DFT results

crystal	symmetry	case	method	remark	result
F in place of O at the head-to-tail 90° domain wall on (101) in tetragonal PbTiO3	-	charge +1, defect at (0.5, 0, 0.5) of the non-polar parent's cell, one defect per 89 Å² of wall	LDA on r2SCAN+rVV10 geometries	not checked against measurements; the periodic cell distorts the wall's potential step; uncorrected for its images' field, which can attract the wall	energy of attraction between the defect and the domain wall (negative if they repel) 0.077 eV; unsigned energy difference of the defect between the two domains 0.003 eV
monoclinic HfO2	P21/c	P on O's site, threefold O site, charge +5, P relaxed off the site, like an interstitial beside a vacancy, no free-carrier scattering, averaged over directions	r2SCAN + T-matrix and Boltzmann transport	this method missed its lab check on dopants that give free carriers; the defect's scattering is probably a little low; the host's anharmonic force constants fit less well than usual	defect density required to reduce the lattice thermal conductivity by 10% at 300 K 1.8e+19 cm⁻³; defect density required to reduce the lattice thermal conductivity by 50% at 300 K 2.7e+20 cm⁻³
SiCO glass without hydrogen (carbon content 9 at.%, represented by Si42C10O64)	-	one Ar atom, at one cell's bottleneck, in a ring of 6 Si, 1 C and 5 O atoms, centred 1.79 Å from the nearest atom of the undisturbed glass, closest contact Ar to O 2.44 Å	transition-state theory on r2SCAN+rVV10	not checked against measurements; the glass is a bond-switching model; uncertain by an order of magnitude or more; a real film may be far more permeable	cell-specific log10 permeability (mol/(m s Pa), dilute gas, T = 200 °C) -47.4; cell-specific log10 permeability (mol/(m s Pa), dilute gas, T = 400 °C) -37.6; cell-specific log10 permeability (mol/(m s Pa), dilute gas, T = 900 °C) -27.7
fourth transition state in the aqueous cleavage of the Ge-O bond of GeF3-OSiH3 (a cluster model of SiGe's oxide) by OH⁻	-	3 further explicit waters, etchant at 1 mol/L, associative path; at this point: Ge-O breaks	B3LYP-D4/C-PCM	-	d(Ge–O) for the bond to the leaving group 2.903 Å; magnitude of the imaginary frequency ν‡ 63 cm⁻¹
atomic Cl adsorbed on Si(100)-(2×1), with one Br on each dimer atom	-	coverage 0.85 per nm²	r2SCAN+rVV10	not checked against measurements	adsorption energy (negative if bound) -1.40 eV; binding energy relative to ½ Cl2 (negative = more stable than ½ Cl2) -0.09 eV
dimethylaminotrimethylsilane (DMATMS) inhibitor on uncovered Rh(111)	-	coverage 1.01 per nm², intact	r2SCAN+rVV10	this method missed its lab check	adsorption energy (negative if bound) -1.54 eV
NH_ads on ruthenium (10-15)	-	-	rev-vdW-DF2	-	adsorbate net charge from Bader charge analysis -0.65 e; ΔΦ (after minus before adsorption) at one adsorbate per 1.35 nm² -0.16 eV; harmonic ν_max of the adsorbate 3376 cm⁻¹
C54 TiSi2 (011) twin boundary with Al substituting for Si	-	3.53 solute atoms per nm², with a the shortest axis and c the longest	DFT (r2SCAN)	the solute's site lies off the boundary plane	shortest Al–Si interatomic distance 2.52 Å; shortest Al–Ti interatomic distance 2.64 Å; Q_Bader of solute Al 0.96 e; GB expansion along the plane normal, referenced to the clean GB 0.08 Å
beta-silicon nitride	-	Cr-for-Si substitution, neutral, 2 unpaired electrons, 1e20 defects/cm³	HSE06 (partly with r2SCAN force constants) + T-matrix and Boltzmann transport	the same calculation in r2SCAN missed its lab check; leaves out scattering by the defect's spin or reorientation; this method makes the pure crystal's conductivity far too high	average phonon-defect relaxation rate 1/τ at 2 THz, force-constant change only 0.31 ns⁻¹; average phonon-defect relaxation rate 1/τ at 3 THz, force-constant change only 3.7 ns⁻¹; average phonon-defect relaxation rate 1/τ at 4 THz, force-constant change only 6.3 ns⁻¹; average phonon-defect relaxation rate 1/τ at 6 THz, force-constant change only 47 ns⁻¹; average phonon-defect relaxation rate 1/τ at 8 THz, force-constant change only 89 ns⁻¹; average phonon-defect relaxation rate 1/τ at 12 THz, force-constant change only 76 ns⁻¹
hydroxyl-covered wurtzite-type ZnO(0001) bearing 5.6 bridge-bonded OH groups per square nanometer	-	C atom (in C2H5O; bonded to 2 H, O and C) of reacted EtOH (split into C2H5O (on Zn) and H (on O)), coverage 0.92 per nm²	r2SCAN ΔSCF on r2SCAN+rVV10 geometries	not checked against measurements; the slab has an unscreened polarization field; other products may be lower	core-level C 1s binding-energy shift (relative to C bonded to 2 H, O and C in gaseous EtOH) -2.88 eV; initial-state part of the C 1s shift (relative to C bonded to 2 H, O and C in gaseous EtOH) -1.28 eV; final-state (screening) part of the C 1s shift (relative to C bonded to 2 H, O and C in gaseous EtOH) -1.60 eV
sinoite (disilicon dinitride oxide)	-	Se-for-O substitution	G0W0 from r2SCAN + r2SCAN relaxation energies	the host's gap may be too narrow; the carriers probably lie mostly on the host's atoms; not converged with the cell's size; not checked against measurements	(1+/0) thermodynamic transition level above the valence band edge 1.12 eV
bare W(110) slab	-	tetrakis(tert-butoxo)hafnium adsorbed on a full inhibitor layer of butanethiol (bound by BuSH → C4H9* + S* + ½ H2; 2.7 per nm²), less one molecule per cell,, 1.48 nm² cell, gas at 10 Pa	transition-state theory on rev-vdW-DF2//r2SCAN+rVV10	not checked against measurements; with estimated vibrations	lg θ_eq for molecular adsorption at 250 °C, with no reactions considered -8.0
amorphous In-Zn oxide (In:Zn = 1:1)	-	Zn atom (bonded to 4 O; 3.53 Å from the defect) at an O vacancy (charge +2; the missing O was bonded to 1 In and 3 Zn; nearest metals Zn at 2.0 Å, Zn at 2.2 Å, Zn at 2.5 Å, In at 2.6 Å and Zn at 3.4 Å)	HSE06 on r2SCAN geometries	such values missed their lab check; a learned potential made the glass	QCC C_Q for Zn-67 18.0 MHz
N_O in low-density a-InGaZnO4 (5.24 g/cm³)	-	at an O site originally bonded to Ga at 1.82 Å, Zn at 1.90 Å, In at 2.11 Å	HISS	a learned potential made the glass; not checked against measurements, and a related check on crystals missed; a single hole may be bound too weakly; one site in one model; includes a lasting rearrangement of the glass	(0/1−) thermodynamic transition level below the conduction band edge 1.13 eV; (0/1−) thermodynamic transition level above the valence band edge 2.42 eV
β-Ga2O3 (C2/m) containing Mo_Ga defects at 6.3×10²⁰ cm⁻³ (1.67% of all Ga sites)	-	periodic array of neutral dopants, site beside 6 O, at the undoped r2SCAN lattice, no spin-orbit coupling	TASK on r2SCAN geometries	not checked against measurements	computed mean energy of the second-lowest majority-spin Mo d level in the gap (above the valence band edge) 2.84 eV; computed bottom of the second-lowest majority-spin Mo d level in the gap (above the valence band edge) 2.83 eV; computed top of the second-lowest majority-spin Mo d level in the gap (above the valence band edge) 2.85 eV; filling of the second-lowest majority-spin Mo d level in the gap 100 %; share on Mo of the second-lowest majority-spin Mo d level in the gap 79 %
180°-twisted HfS2 bilayer with AbC CbA stacking	-	under a vertical pressure of 8 GPa, sites lettered from the bottom, anions in capitals	rev-vdW-DF2	not checked against measurements; sensitive to the choice of valence shells	relative stacking energy (enthalpy) with AbC AcB set to zero 302.92 meV per unit cell; interlayer gap Δz between the interfacial atomic planes 2.921 Å
Ni on Pd(110) in pseudomorphic registry	-	-	rev-vdW-DF2	the same calculation in r2SCAN+rVV10 missed its lab check on wetting	differential formation energy per atom of monolayer 1, unstrained bulk metal reference (wetting if negative) 0.19 eV; ΔE per atom for adding monolayer 2 from unstrained bulk metal 0.52 eV; Δγ for the first monolayer, bulk-metal reference 0.28 J/m²; energy per atom to bury the first monolayer beneath the top substrate layer 0.04 eV
gaseous TeH(SMe)	-	-	PBE0-D3(BJ)	-	Te-H bond length (central atom to ligand) 1.667 Å; Te-S bond length (central atom to ligand) 2.366 Å; q_IAO of the central Te 0.15 e; Bader charge of the central Te atom 0.47 e
Si(SiH3)2(NH2)–NHSiH3 in aqueous solution	-	before any attack on the bond shown by the dash	ωB97M-V/SMD//B3LYP-D4	-	WBI(Si–N_leaving) 0.79; intrinsic atomic orbital partial charge on the central silicon atom 0.91 e; leaving-nitrogen IAO charge -1.18 e; HOMO level -9.337 eV; ε_LUMO (orbital may be diffuse) 0.945 eV
gas-phase dissociation B(OMe)3 → B(OMe)2 + OCH3	-	-	r2SCAN-D4//ωB97X-D3(BJ)	not checked against measurements	bond dissociation energy at 0 K 5.40 eV
ionizing collision of an electron with a free MoS3 molecule producing MoS2 + S⁺ + 2e	-	-	B2GP-PLYP-D3(BJ)//ωB97X-D3(BJ)	not checked against measurements; spin-contaminated	thermochemical threshold E_th(0 K) 15.06 eV
H interstitial in amorphous Ga-Zn-O (Ga:Zn = 1:2)	-	156-atom sample no. 7	HISS + transition-state theory with r2SCAN prefactors	a learned potential made the glass; the activation energy is too high, to judge by measurements	diffusion activation energy of the defect (charge state +1, 100–400 °C) 1.53 eV; common logarithm of the pre-exponential diffusion constant D₀ in cm² s⁻¹, charge state +1, 100 to 400 °C -1.4
(110) slab in vacuum with 5 cation layers cleaved from bulk rock-salt MgO (space group Fm-3m)	-	bare	r2SCAN+rVV10	not checked against measurements; the k-mesh can miss a band edge	χ (bulk CBM, two-surface average) 0.40 eV
α-quartz silicon dioxide	-	Sb-for-Si substitution, net spin 0 μB at charge +1 and 1 μB at charge 0	HISS	such values missed their lab check	energy released on relaxing charge state +1 from the equilibrium geometry of charge state 0 to its own 2.30 eV; energy released on relaxing charge state 0 from the equilibrium geometry of charge state +1 to its own 1.93 eV